Calculations on Cu2CdSnTe2Se2 in C2 with DFT-HSE06 yield a calculated bandgap energy of 0.70 eV.